Calculated properties

Auᵢ in hexagonal indium nitride (with the pure elements as reservoirs) was studied in r2SCAN with HSE06 band edges (remark: an unsure finite-size correction; a lower state may be missing; not checked against measurements), where its formation energy with the Fermi level at midgap equals 2.90 eV and its most stable charge state with the Fermi level at midgap equals 1 e.
Within r2SCAN ΔSCF on r2SCAN+rVV10 geometries, a Cl atom (bonded to W; accepting an H bond from O; one of 5 alike) of intact adsorbed WCl6 on amorphous HfO₂ surface at a coverage of 6.7 OH per nm² (coverage 0.84 per nm²) (remark: its lab check passed, but had no case like this; one small patch, and a learned potential made the glass; at best metastable, as a reacted form is lower; a bond of the surface opens) is found to have a Cl 2p3/2 BE (vs. E_vac of the adsorbate-free surface, one-point calibration to experiment) of 202.65 eV.